Simulation summary

| Crystal | System | Theory | Remark | Minimum W–W distance within the cluster [Å] | Σq_Bader over the cluster atoms [e] | Total Hirshfeld spin moment of the cluster [μB] | E_adh, frozen free-cluster reference (positive = bound) [eV] |
|---|---|---|---|---|---|---|---|
| a 3-atom W cluster on bare InP(110) | lowest form found, including any reaction with the surface | r2SCAN+rVV10 | may include a change of the surface itself; an atom lies within the surface; the lowest form lies wholly beneath the top layer; it reacts with the surface, and a lower structure may well be missing | 2.47 | 2.49 | 1.2 | 12.69 |